DFT results

PBE+D3(BJ) gives In substituting for Sn in ilmenite-type ZnSnO3 (R-3) (1 in 8) a total spin magnetic moment of the cell of 0.993 μB and a max. atomic spin moment m_s of 0.087 μB.

r2SCAN gives the (010) surface of Zr2SiGe (P21/m) (5.8 Å film) (remark: doubtful: it includes the strain energy of another functional's geometry) a surface energy of 1.69 J/m^2.

revPBE predicts that Ni4CuAuIn6 (Immm, orthorhombic) (remark: doubtful: it includes the strain energy of another functional's geometry) has a mixing energy relative to Ni2AuIn3 and Ni2CuIn3 in the Cmmm structure of 5.465 meV per atom.

PBEsol predicts that an Ag substitutional on Ni in NiZnSb (F-43m, cubic) (1 in 8) has a length of lattice vector a of 5.916 Å, a mean dopant–neighbour distance over the 8 closest atoms of 2.694 Å and a volumetric strain based on volume per atom of 3.132 %.

PBE gives a (0001)-cut slab of trigermanium tetranitride (Ge3N4) (about 8 Å thick, with Sb for the outermost N) a VBM depth below vacuum of 5.12 eV.

Experiment gives GaP (F-43m) an ionisation energy of 6 eV (approximate). MS2 gives a (11-20)-oriented hexagonal gallium monophosphide surface (9.7 Å film) a VBM depth below vacuum of 5.72 eV.

HSE06 predicts that a (110)-cut slab of caesium iodide (CsI) (about 10 Å thick) has a theoretical VBM–CBM gap of 4.11 eV.

PBEsol gives a B substitutional on C (site 5 of 6) in SnSi5C6 (Cm, monoclinic) (8.33% B) a length of lattice vector a of 11.87 Å, a lattice constant b of 3.156 Å, a c lattice constant of 7.574 Å, a mean dopant–neighbour distance over the 4 closest atoms of 2.008 Å and a volumetric strain based on volume per atom of 1.542 %.